Relaxed structures from a DFT study of an O vacancy near the interface of amorphous Al2O3 on ZnO(11-20)

They can include metastable forms and reference structures, such as a clean host or a free molecule. Learned potentials proposed many of the starting structures, and made any amorphous part.

A periodic cell (Al100O277Zn128, charge +1, net moment 1 μB), relaxed in HSE06:
505
Lattice="11.2082 10.4233 0 -11.2082 10.4233 0 0 0 24.4161" pbc="T T T"
Zn -3.682 13.132 0.236
Zn 7.527 13.135 0.24
O -7.265 7.173 0.499
O 3.942 7.17 0.496
O -1.538 1.749 0.574
Zn 3.831 5.164 0.594
O 7.553 10.046 0.579
O -3.655 10.051 0.577
Zn -1.66 10.215 0.575
Zn 9.547 10.214 0.575
O -1.535 12.173 0.575
Zn 3.837 15.591 0.598
O -3.654 4.606 0.722
O 1.86 4.636 0.737
O -3.651 15.028 0.715
O 1.864 15.061 0.738
Zn 1.853 2.629 0.771
O -1.738 7.293 0.817
Zn -3.581 7.93 0.795
Zn 1.989 7.925 0.758
Zn 7.628 7.926 0.788
O -9.21 9.82 0.82
O 2.003 9.821 0.821
O -7.433 12.515 0.824
O 3.78 12.516 0.829
Zn 1.858 13.055 0.774
O -1.738 17.714 0.821
Zn 1.992 18.347 0.762
Zn -1.897 5.257 0.905
Zn -7.465 10.504 0.906
Zn 3.747 10.506 0.908
Zn -1.894 15.676 0.905
Zn -0.868 2.536 2.25
Zn -6.381 7.822 2.246
Zn 4.821 7.819 2.237
O -4.497 12.513 2.202
O 6.714 12.511 2.208
Zn -0.862 12.957 2.249
O 4.722 4.658 2.276
Zn -4.571 5.216 2.261
O -4.525 7.219 2.346
O 6.677 7.21 2.337
O -6.343 9.812 2.328
O -0.829 9.789 2.336
O 4.868 9.808 2.33
O 10.374 9.785 2.338
Zn -4.486 10.558 2.287
Zn 6.723 10.56 2.287
O 4.725 15.086 2.281
Zn -4.575 15.628 2.251
O 1.034 1.985 2.38
O -0.81 4.537 2.361
O 1.119 7.193 2.421
Zn -0.736 7.831 2.411
Zn -10.181 10.417 2.351
Zn 1.031 10.418 2.352
O 1.042 12.41 2.383
Zn -6.34 13.11 2.378
Zn 4.874 13.117 2.383
O -0.804 14.96 2.36
O 1.119 17.617 2.428
Zn -0.734 18.251 2.413
Zn 1.028 5.239 2.452
Zn 1.036 15.662 2.454
Zn -3.593 13.053 3.85
O -1.734 1.977 3.932
O -3.626 4.614 3.93
Zn 3.863 5.237 3.94
O -7.296 7.225 3.906
O 3.909 7.218 3.9
Zn 7.622 7.819 3.929
O -3.599 9.813 3.898
O 7.607 9.802 3.902
Zn 3.901 10.423 3.949
O -7.311 12.406 3.943
O -1.729 12.404 3.931
Zn 7.612 13.065 3.857
O -3.622 15.032 3.923
Zn 3.873 15.669 3.95
Zn 2.016 2.584 3.978
O 2.013 4.569 3.999
Zn -1.75 5.188 3.987
O -1.718 7.172 3.992
Zn -3.588 7.824 3.96
Zn 2.039 7.85 4.01
O -9.189 9.821 3.99
O 2.027 9.821 3.99
Zn -7.31 10.417 3.95
Zn -1.728 10.421 3.957
Zn 9.477 10.422 3.957
O 3.907 12.408 3.95
Zn 2.026 13.01 3.979
O 2.02 14.994 4
Zn -1.745 15.601 3.984
O -1.723 17.59 3.999
Zn 2.046 18.272 4.017
Zn -0.785 2.584 5.548
Zn 4.826 7.816 5.535
Zn -4.498 10.417 5.541
Zn 6.703 10.433 5.53
O -4.496 12.407 5.52
O 6.715 12.403 5.526
Zn -0.771 12.999 5.546
Zn -4.529 15.612 5.537
O 1.088 1.967 5.607
O -0.785 4.563 5.591
O 4.81 4.582 5.553
Zn -4.518 5.215 5.557
Zn 1.08 5.189 5.62
O -4.502 7.196 5.597
O 1.107 7.173 5.62
O 6.693 7.177 5.584
Zn -6.369 7.814 5.553
Zn -0.773 7.798 5.595
O -6.37 9.794 5.561
O -0.78 9.782 5.581
O 4.843 9.786 5.561
O 10.416 9.772 5.586
Zn -10.127 10.411 5.603
Zn 1.089 10.411 5.604
O 1.102 12.391 5.61
Zn -6.371 13.016 5.557
Zn 4.844 13.034 5.565
O -0.778 14.985 5.591
O 4.816 15.014 5.56
Zn 1.094 15.609 5.623
O 1.106 17.594 5.628
Zn -0.753 18.216 5.587
Zn 7.713 7.825 7.073
Zn -3.542 12.975 7.135
Zn 7.656 13 7.15
O -1.684 1.941 7.196
Zn 2.033 2.572 7.224
O -3.569 4.553 7.157
O 2.029 4.555 7.231
Zn -1.697 5.169 7.231
Zn 3.887 5.171 7.18
O -7.292 7.174 7.187
O -1.689 7.153 7.22
O 3.927 7.158 7.181
Zn -3.556 7.797 7.214
Zn 2.029 7.785 7.236
O -9.179 9.769 7.211
O -3.56 9.779 7.16
O 2.045 9.762 7.21
O 7.645 9.753 7.158
Zn -7.308 10.397 7.175
Zn -1.686 10.38 7.232
Zn 3.906 10.405 7.169
Zn 9.528 10.394 7.233
O -7.296 12.386 7.181
O -1.676 12.369 7.195
O 3.927 12.378 7.186
Zn 2.052 12.999 7.227
O -3.57 14.991 7.155
O 2.038 14.979 7.233
Zn -1.679 15.57 7.232
Zn 3.903 15.617 7.198
O -1.704 17.564 7.227
Zn 2.045 18.212 7.247
Zn -0.739 2.532 8.82
O -0.757 4.511 8.842
O 4.842 4.564 8.812
Zn -4.492 5.177 8.77
Zn -6.344 7.79 8.804
Zn -0.735 7.758 8.826
Zn 4.773 7.792 8.797
O 4.869 9.727 8.772
O -6.349 9.769 8.775
Zn -10.104 10.384 8.838
Zn -4.472 10.374 8.802
Zn 1.112 10.379 8.837
Zn 6.737 10.359 8.801
O 6.756 12.33 8.788
O -4.455 12.375 8.789
Zn -0.724 12.944 8.819
Zn -6.336 12.972 8.785
Zn 4.895 12.997 8.786
O -0.753 14.931 8.844
O 4.846 14.974 8.813
Zn -4.501 15.474 8.763
Zn -0.736 18.186 8.828
O 1.143 1.944 8.874
Zn 1.108 5.137 8.877
O 1.143 7.126 8.878
O -4.475 7.155 8.858
O -0.749 9.739 8.855
O 10.445 9.734 8.856
O 1.157 12.362 8.872
Zn 1.12 15.561 8.875
O 1.123 17.55 8.879
O -3.547 4.495 10.333
O -3.553 14.949 10.337
O -1.628 1.83 10.448
O -7.249 7.128 10.428
O -1.649 7.079 10.427
O 3.986 7.115 10.426
O -9.164 9.718 10.411
O -3.514 9.701 10.372
O 2.06 9.708 10.408
O 7.677 9.653 10.37
Zn -7.309 10.38 10.381
Zn 3.904 10.385 10.382
O -7.222 12.372 10.411
O 3.998 12.36 10.405
Zn -3.477 12.929 10.397
Zn 7.724 12.943 10.385
Zn 3.921 15.57 10.443
O -1.663 17.491 10.424
Zn 2.108 2.54 10.501
O 2.043 4.538 10.499
Zn -1.672 5.085 10.502
Zn 3.91 5.126 10.462
Zn -3.513 7.732 10.474
Zn 2.084 7.745 10.483
O -1.619 12.269 10.45
Zn 2.123 12.964 10.497
O 2.05 14.957 10.494
Zn -1.656 15.488 10.507
Zn 2.093 18.177 10.471
Zn -1.635 10.265 10.561
Zn 9.572 10.267 10.561
Zn 7.759 7.755 10.668
O -6.285 9.733 11.93
O 4.922 9.728 11.927
Zn -0.577 2.367 12.028
Zn -4.405 5.087 12.015
Zn -0.565 12.786 12.034
Zn -4.416 15.493 12.044
O -0.685 4.343 12.082
Zn -0.747 7.613 12.091
Zn -6.334 7.739 12.074
Zn 4.87 7.747 12.092
Zn -4.398 10.224 12.084
Zn 6.798 10.242 12.108
O -4.41 12.263 12.051
O 6.799 12.257 12.051
Zn -6.322 12.912 12.093
Zn 4.888 12.924 12.086
O -0.674 14.767 12.081
O -6.315 14.94 12.105
O 4.897 14.943 12.097
Zn -0.727 18.023 12.103
O 1.305 1.783 12.155
Zn 1.151 5.083 12.239
O -4.474 7.071 12.24
O 1.225 7.152 12.239
O -0.68 9.595 12.211
Zn -10.008 10.236 12.16
Zn 1.205 10.237 12.157
O 1.317 12.207 12.153
Zn 1.168 15.505 12.226
O 1.224 17.572 12.239
O -0.688 20.007 12.208
O 6.732 7.061 12.27
O -3.194 4.125 13.129
O -3.181 14.538 13.123
O -1.985 6.5 13.202
O 8.083 9.23 13.158
O -3.128 9.251 13.183
O -8.541 9.4 13.218
O 2.673 9.398 13.215
O -1.992 16.911 13.184
O 2.464 4.162 13.398
O 3.749 6.776 13.405
O -1.9 11.95 13.423
O 9.301 11.947 13.419
O -7.478 12.02 13.386
O 3.735 12.025 13.384
Al -3.441 12.863 13.444
Al 7.764 12.872 13.442
O 2.467 14.592 13.399
O 3.75 17.202 13.409
Al -7.056 10.315 13.515
Al 4.15 10.321 13.517
Al -1.549 4.816 13.649
Al 3.992 5.021 13.619
Al 7.878 7.548 13.626
Al -3.347 7.555 13.586
Al 2.286 7.751 13.59
Al 4.001 15.448 13.608
Al 2.287 18.174 13.59
Al -1.536 15.234 13.65
Al 2.182 2.386 13.778
Al 2.186 12.816 13.78
Al -1.618 9.936 13.912
Al 9.582 9.93 13.91
O 0.212 5.543 14.349
O 0.567 2.863 14.367
O 5.557 9.987 14.439
O 0.565 13.296 14.357
O 0.202 15.97 14.353
O -5.668 9.982 14.46
O -0.124 0.248 14.611
O -0.112 10.682 14.614
Al -0.821 1.939 14.848
O -1.274 8.33 14.836
O -4.42 12.422 14.826
O 6.786 12.428 14.825
O -1.305 18.732 14.832
Al -0.815 12.366 14.852
O -6.289 14.635 14.861
O 4.915 14.637 14.86
O -1.693 3.697 15.076
O 1.356 8.117 15.091
O -1.693 14.123 15.082
O 1.343 18.545 15.087
Al -0.067 7.064 15.158
Al -0.072 17.489 15.166
Al 1.277 4.34 15.296
O -3.691 7.319 15.331
Al 1.277 14.769 15.295
O 7.508 7.303 15.351
Al -4.419 10.691 15.39
Al 6.784 10.702 15.393
O -2.657 10.386 15.516
O 8.543 10.38 15.507
O 2.748 5.547 15.694
Al -10.227 9.859 15.714
Al 0.985 9.856 15.713
O -8.799 10.804 15.713
O 2.422 10.794 15.712
O 2.74 15.97 15.699
O 2.515 2.986 15.771
O 2.511 13.405 15.765
Al -5.057 13.636 15.961
Al 6.147 13.645 15.957
Al 3.779 4.149 16.261
O -4.349 4.855 16.257
O -6.234 7.702 16.332
O 4.971 7.707 16.331
Al -2.24 7.798 16.276
Al 3.774 14.571 16.259
O -4.347 15.27 16.264
Al -2.25 18.204 16.295
Al -4.901 6.525 16.43
Al 6.287 6.509 16.451
O -1.084 1.816 16.605
O -0.915 6.651 16.64
O -1.072 12.244 16.61
O -0.914 17.073 16.65
Al -1.239 3.574 16.78
Al -1.233 14 16.784
O 0.357 4.369 16.866
Al -8.052 11.93 16.858
Al 3.157 11.927 16.858
O -6.564 13.109 16.938
O 4.641 13.105 16.931
O 0.36 14.796 16.869
Al 3.437 6.742 16.978
Al 3.442 17.16 16.981
O -4.875 10.495 17.07
O 6.329 10.5 17.07
Al -1.758 10.61 17.085
Al 9.441 10.605 17.082
O -0.12 9.735 17.207
O -0.128 20.153 17.203
O -3.94 13.162 17.358
O 7.263 13.169 17.355
O 4.547 5.375 17.467
O 4.536 15.787 17.471
Al -6.188 9.123 17.618
Al 5.018 9.123 17.622
O 1.724 6.813 17.717
O -2.503 8.793 17.68
O 8.697 8.794 17.683
O 1.726 17.239 17.72
O -7.282 10.487 17.834
O 3.927 10.486 17.84
Al -3.79 4.57 17.915
Al -3.785 14.982 17.919
Al 0.178 5.908 17.978
O -4.007 6.581 17.999
Al 0.184 16.331 17.985
O -4.006 17.001 18.006
O -2.022 4.428 18.14
O -2.018 14.85 18.144
Al -4.182 11.676 18.231
Al 7.022 11.684 18.23
O -7.344 7.898 18.399
O 3.861 7.897 18.4
O -9.055 12.034 18.436
O 2.15 12.031 18.435
O -2.53 11.158 18.619
O 8.672 11.16 18.616
O 2.774 4.163 18.873
Al -3.626 8.086 18.867
Al 7.577 8.086 18.873
Al -0.113 9.038 18.858
O 2.771 14.581 18.88
Al -0.112 19.462 18.858
Al 4.5 4.49 19.032
Al 4.497 14.912 19.035
Al 1.322 3.058 19.112
O -0.52 7.314 19.121
Al 2.343 7.658 19.137
O -5.073 9.097 19.134
O 6.132 9.098 19.136
Al 1.323 13.477 19.117
O -0.52 17.739 19.123
Al 2.347 18.085 19.138
Al -8.379 10.567 19.182
Al 2.827 10.565 19.185
O -4.953 14.59 19.23
O 6.254 14.594 19.23
O -9.583 9.255 19.292
O 1.625 9.252 19.296
O -0.343 2.392 19.365
O 0.38 4.753 19.394
O -0.342 12.815 19.369
O 0.382 15.176 19.401
Al -1.244 3.952 19.732
Al -1.242 14.375 19.737
O -4.919 11.894 19.915
O 6.286 11.898 19.914
Al -1.524 11.691 20.082
Al 9.682 11.691 20.078
O -0.823 9.956 20.194
O 10.383 9.956 20.192
O -2.567 2.781 20.301
O -2.566 13.203 20.303
Al -5.487 10.253 20.433
Al 5.72 10.257 20.434
O 2.176 6.648 20.48
O -3.059 7.729 20.489
O 8.148 7.731 20.492
Al -4.239 13.553 20.509
Al 6.969 13.557 20.507
O 2.176 17.074 20.48
Al -1.412 6.962 20.634
O -7.291 10.308 20.638
O 3.917 10.31 20.641
Al -1.412 17.387 20.636
Al 2.33 4.815 20.67
Al 2.326 15.239 20.67
O 4.191 4.738 20.775
O 4.189 15.161 20.778
O 1.766 3.055 20.878
O -1.74 5.235 20.889
O 1.765 13.475 20.883
O -1.741 15.66 20.891
O -4.334 4.374 21.796
O -0.18 7.626 21.761
O -4.572 9.648 21.821
O 6.635 9.65 21.821
O -4.333 14.795 21.797
O -0.181 18.05 21.762
O -1.071 1.185 21.964
Al -0.33 9.944 21.953
O -9.825 10.589 22.018
O 1.384 10.589 22.021
O -1.067 11.609 21.966
Al -0.332 20.367 21.952
Al 5.286 5.077 22.093
O -5.752 6.837 22.136
O 5.457 6.836 22.134
Al 1.602 7.105 22.13
Al -4.112 7.781 22.099
Al 7.096 7.781 22.099
Al 5.286 15.501 22.094
Al 1.602 17.529 22.131
Al 1.648 1.968 22.198
Al 1.649 12.39 22.203
Al -8.068 10.115 22.316
Al 3.141 10.115 22.319
O 1.838 5.288 22.362
O 1.835 15.712 22.361
Al -2.56 4.944 22.48
O -8.273 8.279 22.518
O 2.935 8.278 22.517
Al -2.561 15.367 22.482
O -7.905 11.996 22.704
O 3.304 11.996 22.71
O -2.737 6.785 22.77
O -2.738 17.209 22.773
O -2.417 3.315 23.104
O -2.415 13.737 23.103
Al -1.087 2.276 23.361
Al -6.632 7.924 23.388
Al 4.576 7.923 23.386
O -1.041 9.228 23.426
Al -1.085 12.7 23.363
O -1.042 19.651 23.427
O 0.678 2.746 23.494
Al -0.985 7.368 23.532
O 0.68 13.171 23.498
O -6.579 14.588 23.487
O 4.631 14.589 23.49
Al -0.984 17.791 23.534
O -0.898 5.331 23.578
O -6.693 9.811 23.556
O 4.515 9.809 23.558
Al -4.849 10.159 23.587
Al 6.359 10.159 23.588
O -5.085 11.993 23.623
O 6.124 11.992 23.628
O -0.897 15.755 23.579
Al -6.654 12.813 23.654
Al 4.556 12.815 23.658
Al 0.849 5.118 23.765
O -4.822 8.249 23.786
O 6.385 8.249 23.784
Al 0.851 15.542 23.766
O 0.876 7.005 23.9
O 0.877 17.429 23.903
